GGA-PBE run on Cs2PdAs2 (Cmcm) (remark: without LO-TO splitting) finished: ω_max(Γ) = 278 cm^-1
GGA-PBE run on ordered Mg0.5Cd0.5PbO2 (Pm) (remark: without LO-TO splitting) finished: ω_max(Γ) = 559 cm^-1